hexagonal Ru5Rh [P-6m2, no. 187] by DFT-r2SCAN → lattice constant a 2.703 Å, lattice constant c 12.83 Å
orthorhombic TaCoSi [Pnma, no. 62], Al incorporated on the Si sublattice (Al_Si), 1 in every 8 substituted by DFT-r2SCAN → lattice constant a 6.200 Å, lattice constant b 3.646 Å, lattice constant c 6.981 Å, mean distance from the doped site to its 9 nearest neighbours 2.519 Å, change in volume per atom 0.885 %
orthorhombic Cs2Sn2Cl5I [Amm2, no. 38], O incorporated on the Cl sublattice (O_Cl) (site 1 of 3), 1 in every 20 substituted by DFT-r2SCAN → lattice constant a 5.577 Å, lattice constant b 11.57 Å, lattice constant c 11.38 Å, mean distance from the doped site to its 2 nearest neighbours 2.043 Å, change in volume per atom -3.090 %
tetragonal CrCo2Ni9 [P4/mmm, no. 123], W incorporated on the Cr sublattice (W_Cr), 1 in every 4 substituted by DFT-PBEsol → lattice constant a 3.480 Å, lattice constant c 10.48 Å, mean distance from the doped site to its 12 nearest neighbours 2.488 Å, change in volume per atom 0.891 %
Ag15In4Sn [P4/mmm] by DFT-r2SCAN → lattice constant a 4.237 Å, lattice constant c 20.55 Å
tetragonal Ti2Ir2NiCuAl2 [P-4m2, no. 115] by DFT-r2SCAN → lattice constant a 4.262 Å, lattice constant c 6.036 Å
Sc2MnGe2 [P4/mbm], Mo substituting for Mn, 1 in 6 by DFT-r2SCAN (remark: not the ground state) → lattice constant a 6.749 Å, lattice constant c 3.995 Å, mean distance from the doped site to its 4 nearest neighbours 2.645 Å, change in volume per atom -0.295 %
tetragonal LiAgAl2Se4 [I-4, no. 82], Cd incorporated on the Ag sublattice (Cd_Ag), 1 in every 4 substituted by DFT-r2SCAN → lattice constant a 6.010 Å, lattice constant c 10.80 Å, mean distance from the doped site to its 4 nearest neighbours 2.753 Å, change in volume per atom 1.984 %